{"compound": "a free-standing (-111) film of 6 cation layers cut from monoclinic (P21/c) ZrO2", "system": "2×1 cell, bare, doped with 2 Y for Zr and 1 O vacancy per 89 Å² cell, dopants in the outermost cation layer", "method": "r²SCAN on r²SCAN+rVV10 geometries", "remark": "not checked against measurements", "solution energy relative to bixbyite Y2O3 and monoclinic ZrO2 [eV per Y]": -0.340, "ΔE_vac(doped) − ΔE_vac(undoped) with ΔE_vac taken as dopant-side face minus far face [eV]": -0.49}